Calculated properties

HSE06@PBE run on CaSnO2 (P4mm) finished: calculated E_gap = 2.43 eV
SevenNet-0 (machine-learned potential) run on Sc6GaB2Al3N12 (P31m) finished: ΔEf = -1.19 eV/atom
PBE+D3(BJ) run on WMo2VS3O5 (Cm) (remark: doubtful) finished: DOS near EF (about ±0.4 eV) = 0.190 states/eV per atom
GGA-PBEsol run on TiVMnCo(110) slab (P4mm), 8.2 Å film finished: DOS near EF (about ±0.2 eV) = 0.838 states/eV per atom, largest on-site spin moment = 0.001 μB
GGA-PBEsol run on Al2InGa3P6 (Cm) finished: atomic volume = 21.3 Å³ per atom
GGA-PBE run on ScInO3 (R-3), (0001) surface, 14.5 Å film finished: ionization energy = 6.08 eV
rev-vdW-DF2 run on NbWS2Se2 (Pm) finished: atomic volume = 20.2 Å³ per atom
r²SCAN run on LiMnF3 (R-3), Pb substituting for Li, 1 in 8 finished: total spin moment ms of the cell = 1 μB, largest on-site spin moment = 4.597 μB
rev-vdW-DF2 run on Ni2SSe (P4mm), 2D sheet, 1 layer (remark: doubtful) finished: work function φ = 4.69 eV
GGA-PBEsol run on SiGe5N8 (R-3m) finished: calculated E_gap = 2.11 eV
GGA-PBE run on TaNbC2(10-10) slab (P-3m1), 10.8 Å film (remark: doubtful: it includes the strain energy of another functional's geometry) finished: surface energy γ = 2.03 J/m2
PBE+D3(BJ) run on CdZnTe2(110) slab (I-42d), 11.1 Å film finished: CBM depth below vacuum = 3.59 eV
LDA run on InGa5Al2N8 (I-4m2), neutral antisite Al on the Ga sublattice (Al_Ga) (site 1 of 2), 32-atom cell, from the pure elements (remark: doubtful: it includes the strain energy of another functional's geometry) finished: formation energy E_f = -1.84 eV
r2SCAN+rVV10 run on NiAl(100) slab (C2/m), 21.4 Å film (remark: doubtful: it includes the strain energy of another functional's geometry) finished: surface energy γ = 2.35 J/m2
WC run on HfSiC2 (P3m1), (11-20) surface, 10.1 Å film finished: calculated E_gap = 1.31 eV
PET-MAD-S 1.6 (machine-learned potential) run on In4AlGa3As4Sb4 (R3m) finished: polycrystalline shear modulus in the Voigt-Reuss-Hill approximation = 27.22 GPa, polycrystalline Young's modulus (Hill) = 69.46 GPa, elastic stiffness coefficient c11 = 93.31 GPa, elastic stiffness coefficient c12 = 34.02 GPa, elastic stiffness coefficient c13 = 27.24 GPa, elastic stiffness coefficient c33 = 101.5 GPa